{"compound": "tetragonal AgCu2BiF8", "space_group": "#82", "system": "-3.6% uniaxial strain along [110], other dimensions held", "method": "r²SCAN", "ΔE vs. the undeformed cell [meV atom⁻¹]": 10.78, "uniaxial stress (tension positive) [GPa]": -6.529}